formula; space group; functional; result
LaPtAgSn2; P4/nmm, no. 129; r²SCAN; "single-crystal elastic constant C11 146 GPa; single-crystal elastic constant C12 51.5 GPa; single-crystal elastic constant C13 83.0 GPa; single-crystal elastic constant C33 131 GPa; single-crystal elastic constant C44 34.4 GPa; single-crystal elastic constant C66 31.5 GPa"
SrAcAlS4; P21/m; r²SCAN+rVV10; E(VB) − E(VB−1) 0.26 eV
Cs2BaCu2F7; I4/mmm, no. 139; r²SCAN; "electron effective mass for density of states calculations 5.5 mₑ; conduction band effective density of states N_c at 300 K 3.2e+20 per cm³; energy distance to the next-lowest conduction band with the same spin orientation 2.19 eV; m_h* 14 mₑ; m_dh* 11 mₑ; effective density of states in the valence band at 300 K 9.8e+20 per cm³"
CaLaSn2; Amm2, no. 38; r²SCAN; worst-axis ρ_0λ 69.2 ×10⁻¹⁶ Ω m²